First-principles data

Q: What does DFT-HSE06 give for Co on the Al site in 2H-aluminum nitride (charge 0, spin 2, about Cs symmetry, nucleus: Al with 4 N at 1.89 to 1.90 Å, 3.11 Å from the atom with the most spin, mean of 2 alike) (remark: the isotropic part lacks core polarization)?
A: The smallest-magnitude principal component of A(²⁷Al) is 2.53 MHz, the intermediate-magnitude principal value of the ²⁷Al hyperfine tensor is 3.05 MHz and the principal ²⁷Al hyperfine coupling of largest magnitude is 5.08 MHz.

Q: What does DFT-HSE06 give for Be on Al's site in α-Al2O3 [R-3c] (charge +2, spin 3/2, about C3 symmetry, nucleus: Al with 6 O at 1.85 to 1.97 Å, 1.92 Å from the atom with the most spin, mean of 3 alike) (remark: the isotropic part lacks core polarization)?
A: The smallest-magnitude principal component of A(²⁷Al) is -4.72 MHz, the intermediate-magnitude principal value of the ²⁷Al hyperfine tensor is -5.84 MHz and the principal ²⁷Al hyperfine coupling of largest magnitude is -6.12 MHz.